## Mg32Rh31BeSi32 (Cm, No. 8), NSP calculation
DFT-r2SCAN results
calculated E_g: 0.00 eV

## Na2Se2O7 (P-1, No. 2), (100) surface
DFT-r2SCAN results
VBM depth below vacuum: 7.98 eV

## CrTi2O6 (P-31m, No. 162)
DFT-PBEsol results
bulk modulus: 233 GPa

## CaAuAl (Pnma, No. 62), neutral aluminum vacancy
DFT-r2SCAN results
change in net magnetic moment per vacancy: 0.00 μB

## Be2GeSiP4 (I-4)
DFT-HSE06 results
calculated E_g (direct): 1.93 eV

## LaSiTe3 (R-3, No. 148)
DFT-r2SCAN results
E_form: -0.94 eV/atom

## beta-indium(II) selenide, substitutional nickel on the indium site
the study of a defect (r²SCAN+rVV10, along one configuration coordinate) results
defect emission linewidth (FWHM) at T = 300 K: 0.34 eV
Huang–Rhys parameter S of the defect center: 22.9

## MnSc8Al7F48 (P-1, No. 2)
DFT-HSE06 results
calculated E_g: 3.70 eV

## Y3PdSi3 (C2/m, No. 12)
DFT-r2SCAN results
mass per unit volume: 5.30 g cm⁻³
energy relative to competing phases: 0 meV/atom
cohesive energy: 5.32 eV/atom
Fermi-level density of states: 0.45 per eV per atom

## Cu3PSe3S (Cm, No. 8)
DFT-r2SCAN results
volume per atom: 19.6 Å³/atom

## PrPd2In (P63/mmc, No. 194)
DFT-r2SCAN results
mass per unit volume: 9.02 g cm⁻³
energy relative to competing phases: -18 meV/atom
Fermi-level density of states: 0.51 per eV per atom

## Gd3LuTa12O36 (Cm, No. 8), (110) surface
DFT-r2SCAN results
surface energy: 1.29 J/m^2

## Y2ScRu (Pnma, No. 62), (001) surface
DFT-r2SCAN results
work function Φ: 2.93 eV

## Ca2Zr3O8 (C2/m, No. 12)
DFT-r2SCAN results
high-frequency relative permittivity: 3.73
lowest zone-center optical phonon frequency: 109 1/cm
maximum phonon frequency ω_max at Γ (with NAC): 687 1/cm

## Sc3Ru3SiP2 (P-62m, No. 189)
DFT-r2SCAN results
elongation ratio of the Wulff shape: 1
flatness of the minimum-surface-energy crystal shape: 1.03
weighted surface energy of the Wulff shape: 2.059 J/m^2
ΔE_f (5 nm particle): -1.018 eV/atom
sphericity of the equilibrium crystal shape: 0.95

## YGe64 (P-43m), interstitial Ar
DFT-r2SCAN results
volume change on inserting one Ar atom: 17.2 Å3
M_tot(host cell + one Ar atom) − M_tot(host cell): 0.00 μB